DFT results

- Y4AgSeS2 in P2/m, no. 10, neutral silver-on-selenium antisite defect (Ag_Se), supercell of 32 atoms: r²SCAN+SOC near-Fermi-level density of states (DOS, window half-width ≈ 0.4 eV) 0.514 states/eV per atom
- Zr2Pt3NiSi4 in P-4m2, no. 115, neutral vacancy on the platinum sublattice (V_Pt) (5-fold site), supercell of 40 atoms: SOGGA near-Fermi-level density of states (DOS, window half-width ≈ 0.4 eV) 0.468 states/eV per atom
- MoPAs in C2/m, neutral Mo-on-As antisite, 36-atom cell: HSE06 near-Fermi-level density of states (DOS, window half-width ≈ 0.4 eV) 0.265 states/eV per atom
- PdAg15 in P-6m2, no. 187, neutral vacancy on the silver sublattice (V_Ag) (site 1 of 5), supercell of 32 atoms: rMS-RPBEl near-Fermi-level density of states (DOS, window half-width ≈ 0.4 eV) 0.305 states/eV per atom
- Fe3Co4Pt3Ni2 in Pm, no. 6: vdW-DF-C09 near-Fermi-level density of states (DOS, window half-width ≈ 0.4 eV) 1.069 states/eV per atom, spin polarization P close to the Fermi level -53.77 %, maximum local spin moment 2.773 Bohr magnetons
- RhAl6Ge2 in P31m, no. 157, neutral vacancy on the aluminum sublattice (V_Al) (11-fold site), supercell of 54 atoms: OFR2 near-Fermi-level density of states (DOS, window half-width ≈ 0.4 eV) 0.232 states/eV per atom
- In5Al in Fmmm, neutral Al-on-In antisite (10-fold site), 24-atom cell: HSE06 near-Fermi-level density of states (DOS, window half-width ≈ 0.4 eV) 0.408 states/eV per atom
- As10Te3 in R-3m, no. 166, neutral vacancy on the arsenic sublattice (V_As) (site 1 of 5), supercell of 52 atoms: r²SCAN+D3(BJ) near-Fermi-level density of states (DOS, window half-width ≈ 0.4 eV) 0.202 states/eV per atom
- Ti2Au in I4/mmm, no. 139, neutral vacancy on the titanium sublattice (V_Ti), supercell of 27 atoms: r²SCAN+SOC near-Fermi-level density of states (DOS, window half-width ≈ 0.4 eV) 0.789 states/eV per atom
- W2Ir9Pt in P4/mmm, neutral W vacancy, 48-atom cell: PBEsol near-Fermi-level density of states (DOS, window half-width ≈ 0.4 eV) 0.775 states/eV per atom
- AuSn2 in C2/c, Bi substituting for Sn, 1 in 16: r²SCAN near-Fermi-level density of states (DOS, window half-width ≈ 0.4 eV) 0.420 states/eV per atom
- HfCo6Si6 in P6/mmm, no. 191: HSEsol near-Fermi-level density of states (DOS, window half-width ≈ 0.4 eV) 0.316 states/eV per atom
- Ag3In4Sn in P3m1, no. 156, neutral tin-on-silver antisite defect (Sn_Ag) (site 1 of 3), supercell of 32 atoms: BLYP near-Fermi-level density of states (DOS, window half-width ≈ 0.4 eV) 0.399 states/eV per atom
- Mg7CdRh4 in C2, no. 5, middle dopant–dopant configuration: HSE06 near-Fermi-level density of states (DOS, window half-width ≈ 0.4 eV) 0.277 states/eV per atom
- HfTi4N4 in I4/m, Pb substituting for Ti, 1 in 16: r²SCAN+SOC near-Fermi-level density of states (DOS, window half-width ≈ 0.4 eV) 0.459 states/eV per atom
- RuNiSi in P3m1, no. 156, substitutional platinum on the ruthenium site (Pt_Ru) (next to 5 Ni, 3 Ru and 6 Si), 16.7% Pt-doped: r²SCAN near-Fermi-level density of states (DOS, window half-width ≈ 0.4 eV) 0.558 states/eV per atom